Simulation summary

1. Sc3S in Cmcm, #63: PBEsol Debye temperature ΘD from the average sound velocity 448.3 K
2. Nb3W3AlSn in R3, #146: MS-PBEl mean atomic volume 17 A^3/atom